compound, symmetry, system, theory, remark, result
SrLa4, I4/mmm, -, DFT-PBEsol, -, density of electronic states g(E) within roughly 0.2 eV on either side of the Fermi level 1.529 states/eV per atom; G_VRH 14.96 GPa; polycrystalline Young's modulus (Hill) 36.61 GPa; elastic stiffness constant C11 48.17 GPa; elastic stiffness constant C12 0.23 GPa; elastic stiffness constant C13 16.08 GPa
InSn3, P63/mmc, "(0001) surface, 5.5 Å film", DFT-PBEsol, doubtful, density of electronic states g(E) within roughly 0.2 eV on either side of the Fermi level 0.440 states/eV per atom
Sc5Ir4Pd, P4/mmm, -, DFT-r2SCAN, doubtful, density of electronic states g(E) within roughly 0.2 eV on either side of the Fermi level 0.261 states/eV per atom
Ca3Pt4Si2, C2/m, "(010) surface, 8.5 Å film", vdW-DF-cx, -, density of electronic states g(E) within roughly 0.2 eV on either side of the Fermi level 0.511 states/eV per atom
SrCu3, R-3m, "(11-20) surface, 4.2 Å film", vdW-DF-cx, -, density of electronic states g(E) within roughly 0.2 eV on either side of the Fermi level 0.391 states/eV per atom
Ru4Rh3, P63/m, "(0001) surface, 8.5 Å film", DFT-PBEsol, -, density of electronic states g(E) within roughly 0.2 eV on either side of the Fermi level 1.346 states/eV per atom
Pu (plutonium), Fddd, "(010) surface, 4.1 Å film", DFT-HSE06, -, density of electronic states g(E) within roughly 0.2 eV on either side of the Fermi level 1.207 states/eV per atom
Sc2Se, -, "thin (100)-oriented layer, about 7 Å thick", v2-sregTM, -, density of electronic states g(E) within roughly 0.2 eV on either side of the Fermi level 1.034 states/eV per atom
PdAuIn2, -, "thin (110)-oriented layer, about 12 Å thick, with Cu for the outermost In", DFT-r2SCAN, doubtful, density of electronic states g(E) within roughly 0.2 eV on either side of the Fermi level 0.323 states/eV per atom
TiCu2Al4, R3m, -, r²SCAN+rVV10, -, density of electronic states g(E) within roughly 0.2 eV on either side of the Fermi level 0.464 states/eV per atom
Ta4WC5, -, "(100) film, about 14 Å thick ({211} on the underlying cubic axes), with Nb for the outermost Ta", HISS, -, density of electronic states g(E) within roughly 0.2 eV on either side of the Fermi level 0.351 states/eV per atom
CaIrB, C2/m, "(110) surface, 10.9 Å film", TASK, -, density of electronic states g(E) within roughly 0.2 eV on either side of the Fermi level 0.251 states/eV per atom
TiVGe, P4/nmm, -, r²SCAN+D3(BJ), -, density of electronic states g(E) within roughly 0.2 eV on either side of the Fermi level 0.532 states/eV per atom
TiCo, Cmcm, -, DFT-PBEsol, -, density of electronic states g(E) within roughly 0.2 eV on either side of the Fermi level 0.562 states/eV per atom
FeZn2, I4/mmm, "(110) surface, 9.1 Å film", DFT-PBEsol, -, density of electronic states g(E) within roughly 0.2 eV on either side of the Fermi level 0.562 states/eV per atom; largest atomic spin magnetic moment 2.381 μB
Zr3C2O, C2/m, "(010) surface, 14.7 Å film", DFT-PBEsol, -, density of electronic states g(E) within roughly 0.2 eV on either side of the Fermi level 0.345 states/eV per atom